First-principles data

Rb2CaHgF6 (No. 225) / r²SCAN / average Rb Bader charge: 0.91 e / average Ca Bader charge: 1.66 e / average Hg Bader charge: 1.32 e / average F Bader charge: -0.80 e
K2ThBr4Cl2 (No. 12) / r²SCAN+rVV10 / m*h,b: 1.1 m_0 / c-axis hole effective mass: 2.1 m_0
C4H12Cl2CoN20 (No. 104) / HSE / calculated direct gap Eg^dir: 4.64 eV
Pd4Pt2Ag (No. 166) / r²SCAN / colour parameter L*: 86 / a* value: 2 / CIE 1976 b* coordinate: 3 / metric chroma C*ab: 3
Sc2RuInC (P4/mmm) / r²SCAN / free-carrier plasma energy without interband screening: 4.53 eV / minimum unscreened ħω_p over polarizations: 4.28 eV / position of the lowest plasmon resonance: 15.26 eV / Q_LSP (−ε′/ε″) at 633 nm: 0.02 / solar energy absorption of an opaque layer: 48 % / light transmittance τv of a 10 nm layer: 30 %
W3Mo2Cr (No. 65) / r²SCAN / V/N: 15.1 Å3/atom
Li2VF5 (No. 15) / r²SCAN+U / incompressibility: 60 GPa
TlSc5S8 (C2/m) / r²SCAN shifted to the HSE06 gap / static refractive index n(0): 2.56 / electronic contribution to the dielectric constant: 6.54 / optical constant n at 589 nm: 2.77 / long-wavelength Δn: 0.107 / birefringence at a wavelength of 589 nm: 0.140 / photon energy hν at the 1 per micron onset of direct absorption: 2.85 eV
CsCo2Cl7 (P21/m) / r²SCAN+U+rVV10 / magnetization M: 0.00 μB per atom
NiPtF6 (No. 148) / r²SCAN+U / CBM effective mass: 4.60 m_0
WMoSi4 (C2/m) / r²SCAN / free-carrier plasma energy without interband screening: 2.54 eV / minimum unscreened ħω_p over polarizations: 2.39 eV / position of the lowest plasmon resonance: 22.07 eV / interband transition threshold: 0.88 eV / solar energy absorption of an opaque layer: 56 % / light transmittance τv of a 10 nm layer: 26 %
La4Pt3Ag (No. 25) / r²SCAN / free-carrier plasma energy without interband screening: 4.56 eV / minimum unscreened ħω_p over polarizations: 3.71 eV / position of the lowest plasmon resonance: 11.55 eV / solar energy absorption of an opaque layer: 45 % / light transmittance τv of a 10 nm layer: 38 % / width of the hyperbolic region: 0.00 eV